First-principles data

- PtNiSi [P3m1], +2.4% uniaxial strain along [1-100]: r2SCAN electron-phonon coupling parameter 0.250, electronic mean free path at T = 300 K 11.96 nm
- vanadium monophosphide [Cmcm]: HSE06 density of states within about 0.2 eV of the Fermi energy 0.308 states/eV per atom, ⟨v_F⟩ 3.627 10⁵ m/s
- PbSe5Sn4 [R-3m]: PBEsol ΔE_f -0.47 eV/atom
- KMg2RbSb2 [P4mm]: PBEsol electron band mass 0.28 m₀